Simulation summary

Q: What does r2SCAN+rVV10 give for PdK2Br2Cl4 (I4/mmm, #139)?
A: The heat of formation is -1.3 eV/atom.

Q: What does r2SCAN give for BaAt2O7H2 (C2/c)?
A: The heat of formation is -1.1 eV/atom.